Computed values

revPBE+D3(BJ) gives monoclinic Cd$_2$S$_3$Se$_2$Zn$_3$ (Cm, no. 8) (remark: doubtful: it includes the strain energy of another functional's geometry) an energy of mixing from Cd5S3Se2 and Zn5S3Se2 in the Cm structure of 7.568 meV/atom.